additional B atom in a-TiSi, mean value for the set of cells | r2SCAN on a learned potential's geometries (remark: a learned potential made the glass; too high, as those sites weren't relaxed in DFT) | median relative site energy vs. the most stable site, other sites only: 1.66 eV
additional He atom in a-Ti35Si22N43, mean value for the set of cells | r2SCAN on a learned potential's geometries (remark: a learned potential made the glass; too high, as those sites weren't relaxed in DFT) | median relative site energy vs. the most stable site, other sites only: 2.05 eV